DFT results

- ordered GeSb2Se0.5S0.5Te3, two-dimensional (2D) nanosheet: CHGNet 0.3.0 (machine-learned potential) mixing enthalpy ΔH_mix with respect to GeSb2SeTe3 and GeSb2STe3 in the same 2D structure 1.053 meV/atom